## α-cristobalite SiO2(101) with 4.9 single silanols per nm², surface O atom (bonded to Si, and to Hf of the adsorbate; 0.1 Å above the adsorbate-free surface's top heavy atom) beside reacted Hf(NEtMe)4 (turned into C12H34HfN4 (with H2 from the slab, on O)), coverage 0.61 per nm²
PBEsol ΔSCF on r²SCAN+rVV10 geometries results
remark: its lab check passed, but had no case like this; other products may be lower
O 1s BE (vs. E_vac of the adsorbate-free surface, one-point calibration to experiment): 536.99 eV
O 1s chemical shift referenced to the substrate's own O 1s line: -0.95 eV

## Ir self-diffusion along the Σ7 (321)[-111] symmetric tilt grain boundary in fcc Ir
r²SCAN results
remark: this method missed its lab check
activation energy for Ir vacancy migration along [-111]: 0.64 eV
activation energy for Ir vacancy migration along [1-45]: 1.27 eV
Em^SIA along [-111] for Ir: 1.32 eV
Em^SIA along [1-45] for Ir: 1.72 eV

## bare Rh(111) slab, N atom (bonded to 2 C and Sn; one of 2 alike) of intact adsorbed Sn(NMe2)4, surface coverage 1.01 nm⁻²
r²SCAN on r²SCAN+rVV10 geometries results
remark: partly dissociated, with a bond stretched by over 18%; at best metastable, as a reacted form is lower
Bader effective charge of nitrogen in the ground state: -1.27 e
Bader charge of N with the core hole (hole charge included): -1.19 e
screening electrons gained by the adsorbate with the core hole (Bader count, which overstates charge transfer): 0.70

## palladium hydride PdH [Fm-3m]
r²SCAN results
remark: the lattice has imaginary phonons at 295 K in one or more functionals
lattice parameter along the a axis: 4.102 angstrom
measured: a = 4.09 Å

## low-density a-InGaZnO4 model with ρ = 4.75 g·cm⁻³, H atom (no metal; nearest O at 2.91 and 3.33 Å; H at 0.747 Å) at an O vacancy holding two H (charge +1; as H2; the missing O was bonded to 1 Ga and 2 Zn; nearest metals Ga at 1.8 Å, Zn at 2.6 Å, Zn at 2.8 Å, In at 3.1 Å and Ga at 3.7 Å)
LAK on r²SCAN geometries results
remark: a learned potential made the glass; the structure isn't a minimum in HSE06; this form is never the stable one in HSE06
Ns↑ − Ns↓ in the atom's PAW sphere: 0.001 electrons

## uncovered (111) face of CoSi2 with a terminal silicon–cobalt–silicon trilayer, C atom (bonded to H, 2 C and Co; one of 5 alike) of intact adsorbed CoCp(CO)2, surface coverage 0.91 nm⁻²
PBEsol ΔSCF on r²SCAN+rVV10 geometries results
remark: not checked against measurements; partly dissociated, with a bond stretched by over 18%
core-level C 1s binding-energy shift (relative to C bonded to H, 2 C and Co in gaseous CoCp(CO)2, after adding the adsorbate-free surface's work function): -0.97 eV

## B-doped wurtzite GaN with B on 8.33% of cation sites, (0001) film, biaxial strain ε = -2%, one quasi-random cation arrangement in a Ga44B4N48 cell
r²SCAN results
remark: not checked against measurements
c-axis longitudinal acoustic velocity with piezoelectric stiffening: 8.42 km s⁻¹

## gaseous Mo(Me-amd)3, Me-amd: N,N'-dimethylacetamidinato
ωB97M-V//PBE0-D3(BJ) results
multiplicity (2S + 1) of the ground state: 4